Computed values

Compound & Symmetry & Case & Theory & Remark & Reciprocal of the direction-averaged inverse hole effective mass [m₀] \\
\hline
H3CdSBr3 & P1 & in the H3CdSI3 lattice & DFT-LDA & doubtful & 1.809 \\